Relaxed structures from a DFT study of Ag at the coincidence interface of Ru(0001) with N-terminated TiN(111)

They can include metastable forms and reference structures, such as a clean host or a free molecule. Learned potentials proposed many of the starting structures, and made any amorphous part.

A slab (AgN52Ru95Ti39), relaxed in r2SCAN with the first 42 atoms held:
187
Lattice="10.8172 0 0 -5.4086 9.368 0 0 0 32.32" pbc="T T F"
Ti 9.144 0.447 12.426
Ti 2.055 4.119 12.426
Ti -0.004 6.265 12.419
Ti 2.906 6.959 12.419
Ti -2.037 8.423 12.426
Ti 0.85 9.132 12.419
Ti 4.148 1.972 12.506
Ti 7.049 2.635 12.461
Ti -0.861 3.333 12.506
Ti 4.997 4.84 12.461
Ti -2.885 5.514 12.461
Ti 5.874 7.683 12.506
Ti 1.251 1.207 12.551
N 6.66 4.33 13.327
N 5.814 1.442 13.391
N 8.689 2.129 13.389
N 3.739 3.672 13.389
N -1.234 5.041 13.391
N 4.582 6.506 13.391
N -3.267 7.187 13.389
N 2.965 0.698 13.546
N 0.834 2.946 13.546
N 1.654 5.78 13.539
N -0.399 7.939 13.539
N 2.498 8.637 13.539
N 5.362 9.345 13.546
Ru 1.289 4.349 15.199
Ru -1.455 8.971 15.199
Ru 3.919 9.037 15.199
Ru 2.671 1.917 15.264
Ru 5.382 1.933 15.306
Ru 8.087 2.047 15.318
Ru -0.074 2.081 15.264
Ru 3.969 4.234 15.318
Ru 6.66 4.33 15.319
Ru -1.444 4.422 15.306
Ru 2.573 6.64 15.287
Ru 5.222 6.634 15.306
Ru -2.895 6.707 15.318
Ru -0.114 6.713 15.287
Ru -4.252 8.99 15.264
Ru 1.293 9.004 15.287
N 0.006 0.008 6.518
N 2.911 0.729 6.517
N 5.824 1.448 6.506
N 8.742 2.166 6.508
N 0.835 2.884 6.518
N 3.743 3.607 6.508
N 6.659 4.33 6.499
N -1.245 5.048 6.506
N 1.667 5.767 6.503
N 4.581 6.494 6.506
N -3.326 7.216 6.507
N -0.417 7.935 6.503
N 2.502 8.655 6.503
Ti 1.25 7.452 7.244
Ti 4.575 0.246 7.261
Ti 7.489 0.969 7.253
Ti -0.415 1.687 7.273
Ti 2.499 2.409 7.273
Ti 5.41 3.131 7.253
Ti 8.322 3.848 7.253
Ti 0.421 4.567 7.261
Ti 3.334 5.292 7.253
Ti 6.245 6.011 7.253
Ti -1.663 6.728 7.253
Ti 4.164 8.176 7.261
Ti -3.741 8.892 7.273
N 9.161 0.487 8.803
N 1.251 1.207 8.825
N 4.157 1.929 8.804
N 7.077 2.651 8.794
N -0.827 3.362 8.805
N 2.08 4.084 8.803
N 4.997 4.807 8.793
N -2.913 5.531 8.793
N 0.001 6.249 8.787
N 2.918 6.971 8.788
N 5.832 7.698 8.805
N -2.081 8.418 8.803
N 0.833 9.137 8.788
Ti 0.008 0.006 9.947
Ti 2.912 0.732 9.946
Ti 5.808 1.435 9.916
Ti 8.737 2.157 9.917
Ti 0.833 2.884 9.946
Ti 3.74 3.618 9.918
Ti 6.659 4.33 9.888
Ti -1.227 5.039 9.916
Ti 1.672 5.784 9.905
Ti 4.578 6.514 9.916
Ti -3.314 7.215 9.917
Ti -0.405 7.921 9.904
Ti 2.485 8.652 9.905
N 4.578 0.24 11.143
N 7.492 0.962 11.126
N 5.406 3.124 11.11
N 8.33 3.848 11.11
N 0.425 4.572 11.142
N 3.326 5.293 11.126
N 6.242 6.018 11.11
N -1.657 6.735 11.126
N 1.25 7.452 11.138
N 4.159 8.178 11.142
N -0.404 1.688 11.177
N 2.495 2.399 11.176
N -3.747 8.902 11.177
Ru -0.106 0.438 17.335
Ru 2.594 0.417 17.335
Ru 5.296 0.414 17.345
Ru 8.015 0.429 17.335
Ru 1.26 2.766 17.337
Ru -0.087 5.106 17.348
Ru 2.604 5.102 17.337
Ru -1.46 7.456 17.337
Ru 1.249 7.454 17.335
Ru 3.947 7.468 17.347
Ru -1.437 2.777 17.363
Ru 3.951 2.751 17.363
Ru 6.663 2.775 17.381
Ru -2.814 5.112 17.372
Ru 5.307 5.102 17.372
Ru -4.175 7.464 17.364
Ru -0.098 1.993 19.49
Ru 2.603 1.981 19.489
Ru 5.313 1.983 19.483
Ru 8.014 1.993 19.483
Ru -1.456 4.337 19.498
Ru 1.256 4.327 19.472
Ru 3.958 4.321 19.5
Ru 6.659 4.328 19.494
Ru -2.813 6.671 19.483
Ru -0.106 6.671 19.466
Ru 2.601 6.668 19.467
Ru 5.297 6.665 19.483
Ru -4.166 9.014 19.489
Ru -1.459 9.008 19.471
Ru 1.251 9.016 19.48
Ru 3.951 9.018 19.47
Ru -0.108 0.427 21.636
Ru 2.603 0.426 21.635
Ru 5.302 0.427 21.638
Ru 8.01 0.427 21.634
Ru -1.457 2.766 21.636
Ru 1.247 2.771 21.634
Ru 3.953 2.763 21.636
Ru -2.812 5.112 21.641
Ru -0.105 5.111 21.64
Ru 2.599 5.11 21.637
Ru 5.307 5.11 21.641
Ru -4.163 7.452 21.63
Ru -1.453 7.455 21.627
Ru 1.247 7.456 21.631
Ru 3.948 7.453 21.63
Ru 6.657 2.766 21.651
Ru -0.097 1.986 23.765
Ru 2.589 1.985 23.765
Ru 5.32 1.996 23.754
Ru 7.991 1.996 23.754
Ru -1.464 4.326 23.779
Ru 1.246 4.332 23.762
Ru 3.956 4.325 23.779
Ru 6.654 4.308 23.757
Ru -2.807 6.681 23.763
Ru -0.103 6.67 23.762
Ru 2.595 6.67 23.763
Ru 5.298 6.681 23.764
Ru -4.163 9.014 23.753
Ru -1.465 9.006 23.762
Ru 1.246 9.02 23.776
Ru 3.954 9.007 23.762
Ru -0.1 0.425 25.806
Ru 2.592 0.423 25.807
Ru 5.27 0.377 25.813
Ru 8.04 0.375 25.814
Ru -1.397 2.762 25.813
Ru 1.247 2.77 25.808
Ru 3.89 2.762 25.814
Ru -0.107 5.112 25.817
Ru 2.598 5.109 25.815
Ru -2.786 5.168 25.813
Ru 5.278 5.164 25.813
Ru 3.945 7.45 25.805
Ru -4.163 7.458 25.803
Ru -1.452 7.452 25.805
Ru 1.245 7.454 25.814
Ag 6.656 2.768 26.247

A slab (AgN52Ru96Ti39), relaxed in r2SCAN with the first 42 atoms held:
188
Lattice="10.8172 0 0 -5.4086 9.368 0 0 0 32.32" pbc="T T F"
Ti 9.144 0.447 12.426
Ti 2.055 4.119 12.426
Ti -0.004 6.265 12.419
Ti 2.906 6.959 12.419
Ti -2.037 8.423 12.426
Ti 0.85 9.132 12.419
Ti 4.148 1.972 12.506
Ti 7.049 2.635 12.461
Ti -0.861 3.333 12.506
Ti 4.997 4.84 12.461
Ti -2.885 5.514 12.461
Ti 5.874 7.683 12.506
Ti 1.251 1.207 12.551
N 6.66 4.33 13.327
N 5.814 1.442 13.391
N 8.689 2.129 13.389
N 3.739 3.672 13.389
N -1.234 5.041 13.391
N 4.582 6.506 13.391
N -3.267 7.187 13.389
N 2.965 0.698 13.546
N 0.834 2.946 13.546
N 1.654 5.78 13.539
N -0.399 7.939 13.539
N 2.498 8.637 13.539
N 5.362 9.345 13.546
Ru 1.289 4.349 15.199
Ru -1.455 8.971 15.199
Ru 3.919 9.037 15.199
Ru 2.671 1.917 15.264
Ru 5.382 1.933 15.306
Ru 8.087 2.047 15.318
Ru -0.074 2.081 15.264
Ru 3.969 4.234 15.318
Ru 6.66 4.33 15.319
Ru -1.444 4.422 15.306
Ru 2.573 6.64 15.287
Ru 5.222 6.634 15.306
Ru -2.895 6.707 15.318
Ru -0.114 6.713 15.287
Ru -4.252 8.99 15.264
Ru 1.293 9.004 15.287
Ag 1.257 7.451 4.747
N 0.002 0.004 6.511
N 2.917 0.727 6.511
N 5.827 1.437 6.495
N 8.738 2.163 6.501
N 0.833 2.89 6.51
N 3.744 3.613 6.501
N 6.659 4.33 6.492
N -1.237 5.056 6.495
N 1.659 5.8 6.481
N 4.57 6.497 6.495
N -3.32 7.213 6.501
N -0.384 7.925 6.481
N 2.478 8.632 6.481
Ti 4.573 0.251 7.275
Ti 7.488 0.974 7.268
Ti -0.415 1.687 7.277
Ti 2.5 2.41 7.278
Ti 5.411 3.13 7.258
Ti 8.323 3.849 7.258
Ti 0.418 4.562 7.275
Ti 3.339 5.29 7.269
Ti 6.244 6.011 7.258
Ti -1.666 6.725 7.268
Ti 4.17 8.176 7.275
Ti -3.741 8.892 7.278
Ti 1.25 7.452 7.395
N 9.157 0.483 8.787
N 1.251 1.207 8.811
N 4.159 1.926 8.787
N 7.079 2.649 8.776
N -0.825 3.366 8.787
N 2.079 4.09 8.787
N 4.995 4.807 8.776
N -2.912 5.533 8.776
N 0.004 6.252 8.783
N 2.914 6.972 8.783
N 5.828 7.698 8.787
N -2.075 8.416 8.787
N 0.835 9.132 8.783
Ti 0.009 0.007 9.949
Ti 2.911 0.732 9.949
Ti 5.812 1.43 9.925
Ti 8.741 2.16 9.92
Ti 0.833 2.883 9.949
Ti 3.74 3.612 9.92
Ti 6.659 4.33 9.89
Ti -1.223 5.046 9.924
Ti 1.673 5.775 9.932
Ti 4.572 6.513 9.925
Ti -3.32 7.218 9.92
Ti -0.413 7.925 9.933
Ti 2.492 8.656 9.933
N 4.576 0.244 11.146
N 7.493 0.966 11.128
N 5.407 3.127 11.106
N 8.328 3.847 11.106
N 0.422 4.568 11.145
N 3.33 5.29 11.129
N 6.244 6.016 11.106
N -1.661 6.733 11.128
N 1.251 7.452 11.149
N 4.163 8.177 11.145
N -0.404 1.689 11.174
N 2.496 2.399 11.173
N -3.748 8.901 11.174
Ru -0.105 0.438 17.337
Ru 2.594 0.418 17.337
Ru 5.295 0.414 17.346
Ru 8.017 0.43 17.336
Ru 1.262 2.765 17.336
Ru -0.085 5.107 17.347
Ru 2.603 5.104 17.336
Ru -1.46 7.456 17.336
Ru 1.25 7.453 17.334
Ru 3.949 7.469 17.347
Ru -1.436 2.776 17.364
Ru 3.952 2.75 17.364
Ru 6.664 2.775 17.373
Ru -2.814 5.112 17.373
Ru 5.31 5.103 17.373
Ru -4.173 7.465 17.364
Ru -0.096 1.992 19.491
Ru 2.604 1.98 19.491
Ru 5.314 1.984 19.484
Ru 8.016 1.994 19.484
Ru -1.453 4.337 19.484
Ru 1.257 4.327 19.472
Ru 3.959 4.322 19.485
Ru 6.66 4.33 19.495
Ru -2.813 6.672 19.485
Ru -0.104 6.671 19.466
Ru 2.605 6.669 19.466
Ru 5.301 6.668 19.484
Ru -4.164 9.015 19.491
Ru -1.458 9.009 19.472
Ru 1.253 9.016 19.466
Ru 3.954 9.02 19.471
Ru -0.104 0.426 21.64
Ru 2.604 0.426 21.64
Ru 5.307 0.424 21.637
Ru 8.011 0.424 21.632
Ru -1.452 2.769 21.634
Ru 1.25 2.771 21.64
Ru 3.953 2.767 21.634
Ru 6.659 2.768 21.639
Ru -2.805 5.113 21.639
Ru -0.1 5.114 21.637
Ru 2.599 5.113 21.632
Ru 5.304 5.112 21.638
Ru -4.16 7.455 21.634
Ru -1.451 7.456 21.633
Ru 1.25 7.453 21.626
Ru 3.951 7.454 21.636
Ru -0.103 1.988 23.771
Ru 2.6 1.988 23.771
Ru 5.305 1.988 23.768
Ru 8.011 1.988 23.768
Ru -1.455 4.33 23.768
Ru 1.249 4.33 23.766
Ru 3.952 4.33 23.768
Ru 6.657 4.331 23.77
Ru -2.807 6.674 23.768
Ru -0.103 6.673 23.767
Ru 2.6 6.672 23.767
Ru 5.305 6.673 23.768
Ru -4.16 9.015 23.771
Ru -1.455 9.014 23.766
Ru 1.25 9.014 23.767
Ru 3.953 9.014 23.766
Ru -0.101 0.427 25.817
Ru 2.602 0.429 25.816
Ru 5.309 0.425 25.814
Ru 8.011 0.426 25.814
Ru -1.454 2.77 25.813
Ru 1.249 2.769 25.816
Ru 3.954 2.768 25.813
Ru 6.659 2.768 25.812
Ru -2.805 5.113 25.812
Ru -0.101 5.115 25.814
Ru 2.601 5.112 25.814
Ru 5.305 5.112 25.812
Ru -4.16 7.454 25.813
Ru -1.453 7.454 25.814
Ru 1.25 7.453 25.812
Ru 3.951 7.453 25.814

A slab (AgN52Ru96Ti39), relaxed in r2SCAN with the first 42 atoms held:
188
Lattice="10.8172 0 0 -5.4086 9.368 0 0 0 32.32" pbc="T T F"
Ti 9.144 0.447 12.426
Ti 2.055 4.119 12.426
Ti -0.004 6.265 12.419
Ti 2.906 6.959 12.419
Ti -2.037 8.423 12.426
Ti 0.85 9.132 12.419
Ti 4.148 1.972 12.506
Ti 7.049 2.635 12.461
Ti -0.861 3.333 12.506
Ti 4.997 4.84 12.461
Ti -2.885 5.514 12.461
Ti 5.874 7.683 12.506
Ti 1.251 1.207 12.551
N 6.66 4.33 13.327
N 5.814 1.442 13.391
N 8.689 2.129 13.389
N 3.739 3.672 13.389
N -1.234 5.041 13.391
N 4.582 6.506 13.391
N -3.267 7.187 13.389
N 2.965 0.698 13.546
N 0.834 2.946 13.546
N 1.654 5.78 13.539
N -0.399 7.939 13.539
N 2.498 8.637 13.539
N 5.362 9.345 13.546
Ru 1.289 4.349 15.199
Ru -1.455 8.971 15.199
Ru 3.919 9.037 15.199
Ru 2.671 1.917 15.264
Ru 5.382 1.933 15.306
Ru 8.087 2.047 15.318
Ru -0.074 2.081 15.264
Ru 3.969 4.234 15.318
Ru 6.66 4.33 15.319
Ru -1.444 4.422 15.306
Ru 2.573 6.64 15.287
Ru 5.222 6.634 15.306
Ru -2.895 6.707 15.318
Ru -0.114 6.713 15.287
Ru -4.252 8.99 15.264
Ru 1.293 9.004 15.287
N 0.007 0.008 6.518
N 2.911 0.729 6.517
N 5.824 1.448 6.505
N 8.743 2.166 6.508
N 0.835 2.884 6.518
N 3.744 3.607 6.507
N 6.659 4.33 6.498
N -1.245 5.047 6.505
N 1.667 5.767 6.503
N 4.581 6.494 6.505
N -3.326 7.216 6.507
N -0.417 7.935 6.503
N 2.502 8.655 6.503
Ti 1.251 7.452 7.243
Ti 4.575 0.246 7.26
Ti 7.489 0.969 7.253
Ti -0.415 1.687 7.272
Ti 2.499 2.409 7.272
Ti 5.41 3.131 7.252
Ti 8.322 3.848 7.252
Ti 0.421 4.567 7.26
Ti 3.334 5.292 7.253
Ti 6.245 6.011 7.252
Ti -1.662 6.728 7.253
Ti 4.165 8.176 7.26
Ti -3.741 8.892 7.272
N 9.162 0.487 8.803
N 1.251 1.207 8.825
N 4.157 1.929 8.804
N 7.077 2.651 8.793
N -0.827 3.363 8.805
N 2.08 4.084 8.803
N 4.997 4.807 8.793
N -2.913 5.531 8.793
N 0.001 6.249 8.787
N 2.918 6.971 8.788
N 5.832 7.698 8.805
N -2.081 8.418 8.803
N 0.834 9.137 8.788
Ti 0.008 0.006 9.946
Ti 2.912 0.732 9.946
Ti 5.809 1.436 9.916
Ti 8.736 2.157 9.917
Ti 0.832 2.884 9.946
Ti 3.739 3.617 9.917
Ti 6.659 4.33 9.888
Ti -1.227 5.04 9.916
Ti 1.672 5.784 9.905
Ti 4.578 6.513 9.916
Ti -3.315 7.215 9.917
Ti -0.405 7.922 9.905
Ti 2.485 8.652 9.905
N 4.577 0.24 11.143
N 7.492 0.962 11.126
N 5.406 3.124 11.11
N 8.33 3.847 11.11
N 0.425 4.571 11.142
N 3.326 5.293 11.126
N 6.242 6.018 11.11
N -1.657 6.735 11.126
N 1.251 7.452 11.139
N 4.159 8.178 11.142
N -0.404 1.688 11.177
N 2.495 2.4 11.176
N -3.747 8.902 11.177
Ru -0.106 0.437 17.337
Ru 2.593 0.418 17.337
Ru 5.293 0.414 17.346
Ru 8.016 0.43 17.336
Ru 1.26 2.764 17.337
Ru -0.086 5.107 17.347
Ru 2.601 5.103 17.336
Ru -1.462 7.457 17.337
Ru 1.249 7.452 17.334
Ru 3.949 7.469 17.347
Ru 3.95 2.749 17.364
Ru -1.437 2.775 17.364
Ru 6.663 2.775 17.372
Ru -2.815 5.112 17.373
Ru 5.308 5.103 17.372
Ru -4.174 7.465 17.365
Ru -0.099 1.991 19.49
Ru 2.601 1.98 19.49
Ru 5.312 1.982 19.483
Ru 8.013 1.993 19.483
Ru -1.456 4.336 19.483
Ru 1.254 4.327 19.473
Ru 3.955 4.321 19.483
Ru 6.657 4.328 19.493
Ru -2.815 6.671 19.484
Ru -0.105 6.67 19.467
Ru 2.6 6.667 19.467
Ru 5.298 6.667 19.483
Ru -4.167 9.014 19.491
Ru -1.461 9.008 19.471
Ru 1.25 9.014 19.464
Ru 3.951 9.018 19.471
Ru -0.108 0.425 21.639
Ru 2.6 0.425 21.639
Ru 5.302 0.423 21.634
Ru 8.009 0.422 21.63
Ru -1.456 2.766 21.632
Ru 1.246 2.769 21.644
Ru 3.948 2.765 21.631
Ru 6.655 2.766 21.636
Ru -2.81 5.113 21.637
Ru -0.105 5.112 21.641
Ru 2.596 5.11 21.637
Ru 5.301 5.112 21.636
Ru -4.164 7.454 21.634
Ru -1.456 7.455 21.636
Ru 1.246 7.453 21.632
Ru 3.948 7.453 21.64
Ru -0.108 1.985 23.772
Ru 2.596 1.986 23.772
Ru 5.299 1.986 23.772
Ru 8.007 1.985 23.772
Ru -1.469 4.323 23.761
Ru 1.243 4.326 23.764
Ru 3.956 4.322 23.76
Ru 6.652 4.33 23.774
Ru -2.813 6.673 23.769
Ru -0.11 6.673 23.765
Ru 2.597 6.671 23.765
Ru 5.301 6.671 23.77
Ru -4.165 9.013 23.771
Ru -1.461 9.013 23.768
Ru 1.245 9.023 23.759
Ru 3.948 9.013 23.767
Ru -0.106 0.425 25.817
Ru 2.594 0.426 25.816
Ru 5.304 0.424 25.814
Ru 8.004 0.424 25.815
Ru -1.46 2.769 25.813
Ru 1.244 2.77 25.82
Ru 3.949 2.767 25.814
Ru 6.654 2.766 25.814
Ru -2.811 5.11 25.812
Ru -0.124 5.103 25.813
Ru 2.611 5.1 25.813
Ru 5.299 5.109 25.813
Ru 3.943 7.449 25.818
Ru -4.166 7.454 25.813
Ru -1.456 7.451 25.818
Ru 1.243 7.47 25.81
Ag 1.242 5.896 28.059

A slab (AgN52Ru96Ti39), relaxed in r2SCAN with the first 42 atoms held:
188
Lattice="10.8172 0 0 -5.4086 9.368 0 0 0 32.32" pbc="T T F"
Ti 9.144 0.447 12.426
Ti 2.055 4.119 12.426
Ti -0.004 6.265 12.419
Ti 2.906 6.959 12.419
Ti -2.037 8.423 12.426
Ti 0.85 9.132 12.419
Ti 4.148 1.972 12.506
Ti 7.049 2.635 12.461
Ti -0.861 3.333 12.506
Ti 4.997 4.84 12.461
Ti -2.885 5.514 12.461
Ti 5.874 7.683 12.506
Ti 1.251 1.207 12.551
N 6.66 4.33 13.327
N 5.814 1.442 13.391
N 8.689 2.129 13.389
N 3.739 3.672 13.389
N -1.234 5.041 13.391
N 4.582 6.506 13.391
N -3.267 7.187 13.389
N 2.965 0.698 13.546
N 0.834 2.946 13.546
N 1.654 5.78 13.539
N -0.399 7.939 13.539
N 2.498 8.637 13.539
N 5.362 9.345 13.546
Ru 1.289 4.349 15.199
Ru -1.455 8.971 15.199
Ru 3.919 9.037 15.199
Ru 2.671 1.917 15.264
Ru 5.382 1.933 15.306
Ru 8.087 2.047 15.318
Ru -0.074 2.081 15.264
Ru 3.969 4.234 15.318
Ru 6.66 4.33 15.319
Ru -1.444 4.422 15.306
Ru 2.573 6.64 15.287
Ru 5.222 6.634 15.306
Ru -2.895 6.707 15.318
Ru -0.114 6.713 15.287
Ru -4.252 8.99 15.264
Ru 1.293 9.004 15.287
N 0.006 0.008 6.517
N 2.911 0.729 6.517
N 5.824 1.448 6.505
N 8.743 2.166 6.508
N 0.835 2.884 6.517
N 3.743 3.607 6.507
N 6.659 4.33 6.498
N -1.245 5.047 6.505
N 1.667 5.767 6.503
N 4.581 6.494 6.505
N -3.326 7.216 6.507
N -0.417 7.935 6.503
N 2.502 8.655 6.503
Ti 1.25 7.452 7.244
Ti 4.575 0.246 7.26
Ti 7.489 0.969 7.253
Ti -0.415 1.687 7.272
Ti 2.499 2.409 7.272
Ti 5.41 3.131 7.252
Ti 8.322 3.848 7.252
Ti 0.421 4.567 7.26
Ti 3.334 5.292 7.253
Ti 6.245 6.011 7.252
Ti -1.663 6.728 7.253
Ti 4.165 8.176 7.26
Ti -3.741 8.892 7.272
N 9.162 0.487 8.803
N 1.251 1.207 8.825
N 4.157 1.929 8.804
N 7.077 2.651 8.793
N -0.827 3.363 8.805
N 2.08 4.084 8.803
N 4.997 4.807 8.793
N -2.913 5.531 8.793
N 0.001 6.249 8.787
N 2.918 6.971 8.788
N 5.832 7.698 8.804
N -2.081 8.418 8.803
N 0.833 9.137 8.788
Ti 0.008 0.006 9.946
Ti 2.912 0.732 9.946
Ti 5.809 1.436 9.916
Ti 8.736 2.156 9.917
Ti 0.832 2.884 9.946
Ti 3.739 3.617 9.917
Ti 6.66 4.33 9.887
Ti -1.226 5.04 9.916
Ti 1.672 5.784 9.905
Ti 4.578 6.513 9.916
Ti -3.315 7.215 9.917
Ti -0.405 7.922 9.905
Ti 2.485 8.652 9.905
N 4.577 0.24 11.143
N 7.492 0.962 11.126
N 5.406 3.124 11.11
N 8.33 3.847 11.11
N 0.425 4.571 11.142
N 3.326 5.293 11.126
N 6.242 6.018 11.11
N -1.657 6.735 11.126
N 1.251 7.452 11.139
N 4.159 8.178 11.142
N -0.404 1.688 11.176
N 2.495 2.4 11.176
N -3.747 8.902 11.176
Ru -0.107 0.437 17.335
Ru 2.592 0.417 17.336
Ru 5.293 0.413 17.346
Ru 8.015 0.429 17.336
Ru 1.26 2.765 17.337
Ru -0.086 5.107 17.347
Ru 2.6 5.103 17.336
Ru -1.462 7.456 17.336
Ru 1.248 7.451 17.334
Ru 3.947 7.468 17.347
Ru -1.438 2.775 17.364
Ru 3.949 2.75 17.365
Ru 6.662 2.774 17.373
Ru -2.816 5.111 17.372
Ru 5.307 5.102 17.373
Ru -4.175 7.464 17.364
Ru -0.102 1.99 19.49
Ru 2.6 1.978 19.49
Ru 5.311 1.982 19.483
Ru 8.011 1.991 19.485
Ru -1.458 4.334 19.483
Ru 1.252 4.325 19.472
Ru 3.955 4.321 19.484
Ru 6.656 4.327 19.494
Ru -2.817 6.671 19.484
Ru -0.109 6.67 19.465
Ru 2.6 6.668 19.466
Ru 5.297 6.666 19.483
Ru -4.168 9.013 19.49
Ru -1.463 9.007 19.471
Ru 1.249 9.015 19.465
Ru 3.95 9.019 19.47
Ru -0.11 0.423 21.639
Ru 2.597 0.423 21.639
Ru 5.3 0.421 21.635
Ru 8.005 0.419 21.638
Ru -1.458 2.767 21.64
Ru 1.243 2.769 21.64
Ru 3.947 2.765 21.634
Ru 6.652 2.766 21.644
Ru -2.811 5.112 21.638
Ru -0.106 5.111 21.637
Ru 2.592 5.11 21.63
Ru 5.298 5.109 21.638
Ru -4.165 7.453 21.633
Ru -1.459 7.454 21.631
Ru 1.243 7.45 21.627
Ru 3.944 7.452 21.636
Ru -0.104 1.982 23.766
Ru 2.592 1.985 23.771
Ru 5.29 1.983 23.763
Ru 8.003 1.984 23.768
Ru -1.462 4.334 23.764
Ru 1.241 4.327 23.765
Ru 3.943 4.327 23.767
Ru 6.648 4.334 23.765
Ru -2.815 6.671 23.776
Ru -0.111 6.67 23.768
Ru 2.592 6.668 23.766
Ru 5.297 6.67 23.769
Ru -4.168 9.012 23.778
Ru -1.463 9.011 23.774
Ru 1.236 9.006 23.761
Ru 3.951 9.006 23.761
Ru -0.109 0.422 25.822
Ru 2.593 0.426 25.82
Ru 5.296 0.421 25.819
Ru 8.002 0.403 25.81
Ru -1.447 2.776 25.81
Ru 1.239 2.766 25.815
Ru 3.946 2.765 25.812
Ru 6.635 2.774 25.809
Ru -2.816 5.112 25.818
Ru -0.112 5.11 25.813
Ru 2.591 5.109 25.812
Ru 5.296 5.107 25.811
Ru -4.169 7.45 25.817
Ru 3.941 7.45 25.813
Ru -1.462 7.451 25.818
Ru 1.241 7.451 25.81
Ag 8.005 1.981 28.046
